DFT results

NaLuRuH₆ (space group F-43m), sheared by +6.75% between the [110] and [001] axes; r2SCAN; lowest zone-center optical phonon frequency (negative if imaginary): 120.4 cm⁻¹; orientationally averaged electronic relative permittivity εr,∞: 4.991; zero-frequency electronic refractive index (directional average): 2.234
RhAg₄ (space group I4/m), -1.2% axial strain in the [001] direction; PBEsol; lowest zone-center optical phonon frequency (negative if imaginary): 115.0 cm⁻¹
In₃GaS₃Se₃ (space group R3); LDA; lowest zone-center optical phonon frequency (negative if imaginary): 49.99 cm⁻¹
Cd₃Hg₂S₄Te (space group Imm2), +1.5% (100) biaxial strain; PET-MAD-S 1.6 (machine-learned potential); lowest zone-center optical phonon frequency (negative if imaginary): 21.09 cm⁻¹